{"formula": "HfH(NH)Cl* → Hf(NH)Cl* + H* on Hf/N-terminated HfN(100)", "xc": "RPBE//rev-vdW-DF2", "activation barrier from the adsorbed reactant [eV]": 0.90}